formula; symmetry; system; theory; result
Rh1 Zn1 Zr1; P-62m, No. 189; -; DFT-r2SCAN; "electric field gradient Vzz at Zr -3.11 ×10²¹ V/m²; Zr quadrupolar asymmetry parameter ηQ 0.81; size of the Zr NMR quadrupolar coupling CQ 13.2 MHz; Zr NQR frequency ν_NQR (highest line) 3.61 MHz; electric field gradient Vzz at Zn 2.53 ×10²¹ V/m²; Zn quadrupolar asymmetry parameter ηQ 0.02"
C18H6S3; P21, No. 4; -; DFT-HSE06; "computed minimum direct band gap 3.25 eV; computed band gap with SOC 3.25 eV"
LaAu4Sn12; Im-3; -; DFT-r2SCAN; "modulus of rigidity 28.1 GPa; Young's modulus E 74.6 GPa; Poisson's coefficient ν 0.33; D_calc 8.81 g/cm3; incompressibility K 72.7 GPa; universal elastic anisotropy (AU) 0.13"
LaIr2P; P6222; 193Ir Mössbauer spectrum; DFT-r2SCAN; δIS (Ir, rel. to Ir metal) 0.51 mm/s